First-principles data

| Crystal | Symmetry | Method | Remark | Energy of mixing ΔE_mix (reference states: LaAuSi and LaAgSi, both in space group P63/mmc) [meV atom⁻¹] |
|---|---|---|---|---|
| La4AgAu3Si4 | Imm2 | DFT-PBEsol | doubtful: the cell and its end members may not have kept one structure | 2.242 |
| La2AgAuSi2 | C2/m | HISS | doubtful: the cell and its end members may not have kept one structure | 3.614 |
| La4Ag3AuSi4 | Imm2 | r2SCAN+D3(BJ)+SOC | doubtful: it includes the strain energy of another functional's geometry | 3.541 |